| Compound | Symmetry | System | Method | Remark | Result |
|---|---|---|---|---|---|
| Fr1 H2 Na1 | P4/nmm | - | HSE | - | mean electron effective mass 0.42 electron masses |
| La3Al3Si | Imm2 | - | GGA-PBEsol | - | lowest optical phonon at the zone centre (negative if imaginary) 59.21 cm⁻¹ |
| La3BiS2 | P-3m1 | (11-20) surface, 4.3 Å film | LDA (VWN) | doubtful: it includes the strain energy of another functional's geometry | surface energy 1.01 J/m² |
| Mg2Cd2S3Se | Cm | - | r2SCAN+D3(BJ)-ATM | doubtful | hole mass (harmonic mean over directions) 0.618 m_e |
| As2 Ca6 Ni1 | P-62m | (10-10) slab, 6.8 Å film | HISS | - | density of states within about 0.2 eV of the Fermi level 0.491 states/eV per atom |
| Hf2 Mo1 N2 Ti1 | Amm2 | - | HSE | - | theoretical band gap 0.00 eV |
| Al1 Ti3 Zn1 | Cmcm | (010) slab, 10.3 Å film | PET-OMat-S (machine-learned potential) | - | surface energy 1.94 J/m² |
| Al1 Ba2 Ge4 Mg3 | P-4m2 | - | MACE-MPA-0 (machine-learned potential) | - | formation energy -0.42 eV per atom |
| NiAs-type NbS | P63/mmc | Te substituting for S, 1 in 18 | optB88-vdW | doubtful: it includes the strain energy of another functional's geometry | substitution energy 2.55 eV |
| H6 Li1 Na1 Si1 | P312 | neutral sodium-on-silicon antisite, 72-atom cell, from the pure elements | HSE | doubtful: it includes the strain energy of another functional's geometry | formation energy 7.76 eV |
| In2 P1 Sb1 | P3m1 | neutral indium-on-phosphorus antisite (site 2 of 3), 36-atom cell | GGA-PBEsol | doubtful: the moment doesn't fit the electron count, so bands are partly filled on this k-mesh | net spin moment of the cell 0.995 μB; largest spin moment on one atom 0.114 μB |
| Hg1 Se1 | Pmn2_1 | (100) slab, 7.9 Å film | PET-OMat-S (machine-learned potential) | doubtful: the cells may differ in a second way, such as a distortion that only some of them made, so their differences needn't come from the stated change | surface energy -0.08 J/m² |